Computed values

Compound & Space group & Functional & Result \\
\hline
Ti$_{3}$Ir$_{2}$Au$_{3}$ & P-62m, hexagonal & DFT-r2SCAN & reflectivity (450 nm) 50 %; reflectivity (550 nm) 54 %; reflectivity (633 nm) 54 %; reflectivity (650 nm) 55 % \\
C5H9N2O8Yb & C2221 & r2SCAN+rVV10 & K$_{0}$ 47 GPa \\